First-principles data

CaSn4Se5 (Immm), neutral Se vacancy (site 1 of 3), 30-atom cell; HSE06 hybrid DFT; theoretical widest gap near the Fermi level 0.371 eV; theoretical gap between filled and empty levels 0.371 eV
MgCu2Zn4 (R-3m); r2SCAN meta-GGA; lattice constant a 4.246 Å; lattice constant c 18.60 Å; density 7.082 g/cm³; mean distance to the nearest neighbour 2.509 Å; shortest distance between two atoms 2.473 Å
NiCu2Al (I-4m2); DFT (PBEsol); density of states within about 0.4 eV of the Fermi level 0.404 states/eV per atom
InGa2Al3P6 (P-4m2), Ge substituting for Ga, 1 in 4; r2SCAN meta-GGA; lattice constant a 3.936 Å; lattice constant c 16.52 Å; mean distance from the doped site to its 4 nearest neighbours 2.401 Å; change in volume per atom 0.335 %
TiMo2Ge6 (C222), neutral titanium-on-germanium antisite defect (Ti(Ge)) (next to 5 Ge, 2 Mo and 3 Ti), supercell size: 36 atoms, reference: pure elements; r2SCAN+SOC (remark: doubtful: it includes the strain energy of another functional's geometry); formation energy -0.37 eV
Ti2RuAu (P4/mmm), tantalum dopant on a titanium site (Ta(Ti)), 1-in-16 replacement; MS-B86bl (remark: doubtful: it includes the strain energy of another functional's geometry); substitution energy 0.67 eV
LaInOSe2 (P4/nmm), (100) surface, 4.1 Å film; DFT-LDA; theoretical band gap 1.62 eV
ordered PbS0.625Se0.375 (P-1), neutral lead-on-selenium antisite defect (Pb(Se)) (site 2 of 2), supercell size: 32 atoms, reference: pure elements; optB88-vdW (remark: doubtful: it includes the strain energy of another functional's geometry); formation energy 3.23 eV
Sc2Ga3AlN6 (Cmmm); PET-OMat-S (machine-learned potential); bulk modulus 198 GPa
YSc4 (I4/m); HSE06 hybrid DFT; density of states within about 0.2 eV of the Fermi level 1.449 states/eV per atom
CaPtH4, film, in (001) orientation,, ca. 10 Å thick, in the ordered crystal's own setting, outermost H sites occupied by F; HSE12; theoretical smallest direct gap 2.868 eV
NiPd3Pt4Bi8 (P-3m1); PET-OMat-S (machine-learned potential); formation energy -0.24 eV/atom
LaCrOSe2 (C2/m); DFT (PBEsol); density of states within about 0.2 eV of the Fermi level 0.087 states/eV per atom; spin polarisation near the Fermi level 60.45 %; largest spin moment on one atom 2.857 μB
Ba2Ag4SbAs3 (C222), Pb substituting for As (5-fold site), 1 in 9; N12 (remark: doubtful: it includes the strain energy of another functional's geometry); substitution energy 1.22 eV
Pd2NiAu (P4/mmm), lithium dopant on a gold site (Li(Au)), 1-in-8 replacement; DFT (PBEsol); density of states within about 0.4 eV of the Fermi level 1.128 states/eV per atom; net spin moment of the cell 10.28 μB; largest spin moment on one atom 0.861 μB
Cu2ZnI4 (I-42m), neutral iodine vacancy defect (Vac(I)), 35 atoms per supercell; r2SCAN meta-GGA; mean outward shift of the defect site's first shell of neighbours 0.326 Å; largest shift of a host atom 0.708 Å
BaAgI3 (C2/m); MACE-MPA-0 (machine-learned potential); formation energy -1.30 eV/atom
Ti4SiBi2, film, in (101) orientation,, ca. 9 Å thick, in the ordered crystal's own setting, outermost Ti sites occupied by Hf; HSEsol; work function 3.65 eV
AuCu3-type PuAl3, neutral aluminum vacancy defect (Vac(Al)), 32 atoms per supercell; DFT (PBEsol) (remark: not the ground state); mean outward shift of the defect site's first shell of neighbours 0.003 Å; largest shift of a host atom 0.150 Å
Ca2PdPtIn (C2); HSE06 hybrid DFT; formation energy -0.90 eV/atom
VAu3 (P63/mmc), (0001) surface, 4.6 Å film; DFT (PBEsol) (remark: not the ground state); net magnetic moment 0.69 μB/atom
YPd8Cu4 (C2/m), neutral palladium vacancy defect (Vac(Pd)) (14-fold site), supercell size: 26 atoms, reference: pure elements; DFT (PBEsol); formation energy 1.58 eV
ZrVI6 (P-31m), neutral argon in an interstitial position (Ar(i)), supercell size: 24 atoms, reference: pure elements; SevenNet-0+D3(BJ) (machine-learned potential) (remark: not the ground state); formation energy 0.08 eV
HfTaNb (P3m1), Zr substituting for Nb, 1 in 9; r2SCAN meta-GGA; density of states within about 0.4 eV of the Fermi level 1.182 states/eV per atom